First-principles data

| compound | space group | functional | computed band gap [eV] |
|---|---|---|---|
| trigonal PbMgSnS3 | P3m1 | HSE06 | 0.5 |